compound & symmetry & system & method & remark & result \\
\hline
C & Fd-3m, no. 227 & in tension along [221], other stresses relaxed & RPBE & not checked against measurements & nominal tensile strain at the stress maximum 13.2 % \\
clean Cu2O(111) & - & Cl atom (in Cl3Hf; bonded to Hf) of the adsorbed product of the step HfCl4 → HfCl3* + Cl*, coverage 0.81 per nm² & r2SCAN+rVV10 & another termination may be more stable; the surface is metastable, as it has a lower form; the product may have lower forms & r(Cl-Hf) 2.35 Å; height above the topmost non-hydrogen atom of the adsorbate-free surface 3.7 Å \\
hexagonal La2O3 & P-3m1, no. 164 & pair made of H in an interstitial position and a La-site vacancy, in its lowest form at each charge & DD-r2SCAN & not checked against measurements & P_min (q = -2, EF at VBM), lowest principal value of the elastic dipole tensor Pij (P > 0 for expansion) 3.2 eV; intermediate principal value of the elastic dipole tensor (positive = expansive) for charge state -2, Fermi level at the VBM 5.5 eV; highest principal component of the elastic dipole tensor, P_max (charge state -2, Fermi level at the valence band maximum, positive for expansion of the host) 6.7 eV \\
rutile TiO2 with 2 Ti replaced by Sc and 2 O by F in a supercell of 8 formula units & - & lowest arrangement found, stress-free, space group P1, the ideal rutile cell's axes a ≤ b & r2SCAN+rVV10 & this method missed its lab check; the cell is polar, so this may be a frozen ferroelectric's response; undoped rutile TiO2 comes out much too soft & soft-mode wavenumber along a 88 cm^-1; polar soft-mode frequency ωSM along b 88 cm^-1; soft TO mode frequency for E ∥ c 266 cm^-1; soft-mode share of the a-axis lattice permittivity 0.15; proportion of the ionic dielectric response along b arising from the soft phonon 0.12; fractional soft-mode contribution to ε_ion along c 0.31 \\
Si & - & pair made of C in an interstitial position and substitutional Al, charge -1, Cs symmetry, local vibrational mode: the highest of 3 & r2SCAN & - & harmonic vibrational frequency 1097 cm^-1; ω_harm (64-site cell, 1 k-point) 1104 cm^-1; harmonic LVM frequency (defect carbon as ¹³C instead of ¹²C) 1061 cm^-1 \\
gas-phase reaction Ta(NtBu)(NEt2)3 + HF → Ta(NtBu)F(NEt2)2 + HNEt2 & - & - & ωB97M(2)//PBE0-D3(BJ) & not checked against measurements & enthalpy change of the reaction at 298 K -87.5 kJ mol⁻¹ \\
barium–lanthanum neutral-atom pair in isolation & - & lowest electronic state found, relative to the separate atoms & scalar-relativistic ωB97M-V & not checked against measurements & pair interaction energy at an interatomic distance of 1.4 Å 87.56 eV; pair interaction energy at an interatomic distance of 1.5 Å 62.22 eV; pair interaction energy at an interatomic distance of 1.6 Å 43.45 eV; pair interaction energy at an interatomic distance of 1.8 Å 20.97 eV; pair interaction energy at an interatomic distance of 2 Å 9.712 eV; pair interaction energy at an interatomic distance of 2.2 Å 4.070 eV \\
amorphous multicomponent oxide with In, Ga and Zn cations in a mole ratio of 1:1:2 & - & O atom (bonded to 2 Ga and 1 Zn; 3.21 Å from the defect) at an O vacancy (charge +2; the missing O was bonded to 2 In and 2 Zn; nearest metals Zn at 1.7 Å, In at 2.6 Å, Ga at 3.0 Å, Zn at 3.1 Å and Zn at 3.2 Å) & r2SCAN & such values missed their lab check; a learned potential made the glass; includes a lasting rearrangement of the glass & oxygen-17 quadrupolar coupling C_Q 4.77 MHz; electric-field-gradient (EFG) asymmetry η 0.46 \\
the B20 CoSi(001) / 7 atomic planes of Ti-terminated rock-salt TiN(111) / B20 CoSi(001) junction & - & listed from the bottom up, matched at 5:12:5 surface cells, strained by up to 2.4%, each crystal's close-packed rows turned from the last one's by 7° then 7° & PBEsol + Landauer transport & the same calculation in r2SCAN missed its lab check on sharp joins of pure metals; an idealized interface; may not be converged; sensitive to the cell, as the crystal has few channels; its magnetic state is unsure & AR_↑ 94.6 fΩ m²; RA_↓ 94.4 fΩ m² \\
gas-phase addition pathway from MoO2F2 + N2H4 to MoO(NH2NH)(OH)F2 & - & - & ωB97M-V//ωB97X-D3(BJ) & not checked against measurements & ΔH of reaction at 298 K -52.4 kJ mol⁻¹; Gibbs free energy of the products relative to the reactants at 100 °C and 1 bar 13.5 kJ mol⁻¹; Gibbs free energy of the products relative to the reactants at 200 °C and 1 bar 31.0 kJ mol⁻¹; Gibbs free energy of the products relative to the reactants at 300 °C and 1 bar 48.2 kJ mol⁻¹; Gibbs free energy of the products relative to the reactants at 400 °C and 1 bar 65.0 kJ mol⁻¹ \\
the reaction Ni(iPr-dad)2(g) + Al(C2H5)3(g) → NiAl(s) + 4 CH3CCH(g) + 3 C2H4(g) + 4 HCN(g) + 15/2 H2(g) & - & iPr-dad: 1,4-diisopropyl-1,4-diazabutadiene & optB88-vdW//rev-vdW-DF2 & this method missed its lab check, putting depositions too far uphill & ΔE_rxn (electronic) 17.49 eV; free energy of reaction, ΔGr, at 200 °C and a partial pressure of 1 bar for each gas 3.30 eV; free energy of reaction, ΔGr, at 300 °C and a partial pressure of 1 bar for each gas 0.84 eV; free energy of reaction, ΔGr, at 400 °C and a partial pressure of 1 bar for each gas -1.62 eV \\
F-terminated amorphous SiO2 (4.1 F nm⁻²) & - & C atom (in C3H6O; bonded to O and 2 C, and to O of the surface) of reacted acetone (inserted into a surface Si-O bond), coverage 0.69 per nm² & HSE06 ΔSCF on r2SCAN+rVV10 geometries & its lab check passed, but had no case like this; one small patch, and a learned potential made the glass; the surface is metastable, as it has a lower form; other products may be lower & C 1s BE (vs. E_vac of the adsorbate-free surface, one-point calibration to experiment) 294.61 eV \\
bare Cu(111) & - & ordered monolayer of the amine C10H6F17N (R-NH2 → RNH2*, R = 1H,1H,2H,2H-perfluorodecyl) & optB88-vdW on rev-vdW-DF2 geometries & not checked against measurements; a small difference, which magnifies errors & differential reaction energy per molecule from 2.60 to 3.04 molecules/nm² (negative = favorable) -2.6 eV; differential reaction energy per molecule from 3.04 to 3.64 molecules/nm² (negative = favorable) -1.1 eV \\
(010)-cut slab of θ-Al2O3 (C2/m) with 10 cationic layers and vacuum on both sides & - & indexed on a 11.8 × 2.9 × 5.6 Å cell, bare & PBEsol on r2SCAN+rVV10 geometries & not checked against measurements & specific surface energy (mean of both faces) 1.9 J/m²; energy relative to the bulk α (corundum, R-3c) phase 480.5 meV per cation; energy of the crystal that it was cut from relative to the bulk α (corundum, R-3c) phase 94.7 meV per cation; absolute electrostatic potential energy difference between the vacuum regions on either side of the slab 0.00 eV \\
gas-phase reaction Cu(acac)2 → Cu(acac) + acac & - & acac: acetylacetonate & ωB97M(2)//PBE0-D3(BJ) & not checked against measurements & molar reaction enthalpy at 298 K 273.1 kJ mol⁻¹ \\
interstitial H in amorphous In-Ga-Zn oxide (In:Ga:Zn = 10:1:1) & - & mean over sites & HISS & a learned potential made the glass; not checked against measurements & conduction band minimum minus the (+1/-1) transition level (hydride centers only at charge -1) -0.99 eV \\
the aqueous cleavage of the In-N bond of In(OH)2(H2O)-NHIn(OH)2(H2O) (a cluster model of InN) by HF with H3O⁺ & - & 3 further explicit waters, etchant at 1 mol/L, its parts already together, a path on which the metal first binds the new group & ωB97M-V/SMD//B3LYP-D4 & this method missed its lab check; the metal has fewer neighbors than in many solids, so may react far more easily than its film; the metal may hold too few waters; ωB97M-V's barriers on metals are below measured ones; forms with a further bridge, which can be much lower, were left out & gas-phase electronic component of the free-energy barrier at 25 °C 87.6 kJ mol⁻¹; solvation part of ΔG_act (continuum model, T = 25 °C) -10.4 kJ mol⁻¹; vibrational zero-point term in the activation Gibbs energy at T = 25 °C -7.1 kJ mol⁻¹; thermal enthalpy contribution to the Gibbs free energy of activation at 25 °C -0.5 kJ mol⁻¹; −TΔS contribution to ΔG‡ at 25 °C 0.1 kJ mol⁻¹ \\
a free-standing (110) film of 12 cation layers cut from rock salt (Fm-3m) AlN & - & bare & PBEsol on r2SCAN+rVV10 geometries & not checked against measurements & specific surface energy (mean of both faces) 3.4 J/m²; energy referenced to the bulk hexagonal wurtzite (P63mc) crystal 616.4 meV per cation; energy of the crystal that it was cut from relative to the bulk wurtzite (P63mc) phase 207.2 meV per cation; absolute electrostatic potential energy difference between the vacuum regions on either side of the slab 0.00 eV \\
surface-hydroxylated m-HfO2(-111) (2.3 OH_t and 2.3 OH_br per nm²) & - & surface Hf atom (bonded to 6 O, and to O of the adsorbate; 1.8 Å below the adsorbate-free surface's top heavy atom; one of 2 alike) beside the adsorbed product of the step OH* + CF3COOH → O2CCF3* + H2O, coverage 0.76 per nm² & r2SCAN ΔSCF on r2SCAN+rVV10 geometries & its lab check passed, but had no case like this; its calibration, in a metal, may not carry over; the product may have lower forms; less sure for a transition metal in a compound & Hf 4f7/2 BE (vs. E_vac of the adsorbate-free surface, one-point calibration to experiment) 21.45 eV \\
an isolated pair of neutral Cd and Os atoms & - & lowest electronic state found, head-on collision, by centre-of-mass energy & scalar-relativistic LDA & not checked against measurements; lacks spin-orbit coupling, which matters here & minimum interatomic separation R_min in a collision at 1 eV 2.079 Å; minimum interatomic separation R_min in a collision at 3 eV 1.951 Å; minimum interatomic separation R_min in a collision at 10 eV 1.745 Å; minimum interatomic separation R_min in a collision at 30 eV 1.502 Å; minimum interatomic separation R_min in a collision at 100 eV 1.223 Å \\
180° domain wall parallel to (10-10) in Al0.583Lu0.417N (wurtzite, P6_3mc) & - & the zigzag inversion boundary IDB*, one random arrangement of 216 sites & r2SCAN+rVV10 & - & single-domain lattice parameter a 3.369 Å; c (single domain) 5.117 Å \\
elementary step SiBr2I* + * → SiBr2* + I* on TaSi2(10-12) with Si termination & - & - & rev-vdW-DF2 & this method missed its lab check & transition-state energy relative to the adsorbed reactant 0.08 eV \\
CsCl-type MgAg & - & r2SCAN structure & r2SCAN + Boltzmann transport with a constant mean free path & not checked against measurements & transverse Lorentz-force magnetoresistance Δρ/ρ (mean over three axes, B × MFP = 100 T nm) 0.44 %; transverse Lorentz-force magnetoresistance Δρ/ρ (mean over three axes, B × MFP = 1000 T nm) 16 %; orbital contribution to the longitudinal magnetoresistance at Bλ = 100 T nm, averaged over x, y and z 0.18 %; orbital contribution to the longitudinal magnetoresistance at Bλ = 1000 T nm, averaged over x, y and z 6.5 % \\
antipolar orthorhombic Pbca Hf0.5Zr0.5O2 with an aluminum cation fraction of 6.25% and a compensating oxygen-vacancy concentration of 1.56% of O sites & - & clamped to the polar phase's (111) plane at +1% biaxial strain, in its own lowest orientation, one quasi-random Hf15Zr15Al2O63 cell & PBEsol & not checked against measurements & energy relative to the polar orthorhombic Pca2_1 film 1.5 meV per formula unit \\
bare Mo(110) & - & H2 adsorbed on a full inhibitor layer of aniline (bound by aniline → C6H6N* + ½ H2; 2.6 per nm²), 1.54 nm² cell, gas at 10 Pa & transition-state theory on r2SCAN+rVV10 & this method missed its lab check on layers' densities and losses & log10 of the fractional coverage of physisorbed or chemisorbed intact molecules in equilibrium with the gas at 250 °C, not counting reactions -7.3 \\
a-Hf2Si2O5N2 & - & reaction Hf-N + NH3 → Hf-NH2 + H-N of one molecule with one Hf-N bond, at one 2.38 Å bond picked as typical, with the attacked Hf bonded to 4 O and 2 N, and the leaving N to 2 Si and 2 Hf at angles of 94°, 96° and 141° to the bond & transition-state theory on r2SCAN+rVV10 & not checked against measurements; a learned potential made the glass; other bonds change too; may be several orders of magnitude too high; the search is unsure in glasses with a metal; the highest of 2 saddles; no tunnelling or back reaction & base-10 logarithm of the unimolecular rate constant in s⁻¹ for reaction of the pre-reactive complex at 25 °C -18.0; reaction rate per bond at 25 °C in equilibrium with a gas reservoir at 1 bar (log10 of the value in s⁻¹) -27.7 \\
the gas-phase silylation CrO2Cl2 + Si2H6 → CrO2(SiH3)Cl + SiH3Cl & - & - & CCSD(T)//ωB97X-D3(BJ) & not checked against measurements; its basis overbinds saddles with such heavy atoms, so the barrier is probably too low & enthalpic barrier at 298 K from infinitely separated reactants along the singlet reaction path 130.7 kJ mol⁻¹ \\
zinc-blende SiC (3C, F-43m) with 3.7% Sb substitution on the Si sublattice (1.8×10²¹ dopants/cm³) & - & periodic array of neutral dopants, at the undoped r2SCAN lattice, no spin-orbit coupling & HSE06 on r2SCAN geometries & this method missed its lab check & EF − E_VBM 2.871 eV; electron Drude effective mass 0.365 m₀; ħω_p 2.60 eV \\
gas-phase dissociative electron attachment e⁻ + Mo(MeCp)(CO)(NO) → Mo(MeCp)(CO) + NO⁻ & - & - & r2SCAN-D4//ωB97X-D3(BJ) & not checked against measurements; a ground state's spin is unsure & thermochemical threshold at 0 K 3.45 eV \\
GaAs (F-43m) with N on 6.25% of the As sites (1.4×10²¹ cm⁻³) & - & periodic array of neutral dopants, at the undoped r2SCAN lattice, no spin-orbit coupling & TASK on r2SCAN geometries & not checked against measurements & energy of the lowest split conduction-band-edge level in the doped crystal relative to the undoped edge -0.820 eV; CB-edge spectral weight in the lowest split level 71 %; doping-induced shift of the second-lowest level of the split conduction band edge 1.119 eV; unfolded spectral weight of the second-lowest component of the split conduction band minimum 14 %; doping-induced shift of the third-lowest sublevel of the split conduction band edge 1.484 eV; spectral weight of the third-lowest level into which the conduction band edge splits 11 % \\
bimolecular surface reaction of IrF6 and AlH3 adsorbates to IrF5 and AlH3F adsorbates on the (111) face of iridium & - & - & RPBE//rev-vdW-DF2 & this method puts whole depositions too far uphill; a bond is so stretched that an adsorbate may be little more than its pieces & energy change of the surface reaction, each species adsorbed on its own -2.72 eV \\
amorphous multicomponent oxide with In, Ga and Zn cations in a mole ratio of 5:1:3 & - & Zn atom (neighbours O at 1.91, 1.98, 1.98 and 1.99 Å; nearest metal In at 2.86 Å), defect-free, quenched sample 1 & r2SCAN ΔSCF & not checked against measurements; a learned potential made the glass & ΔBE(Zn 2p) relative to the Zn mean in the defect-free film -0.39 eV \\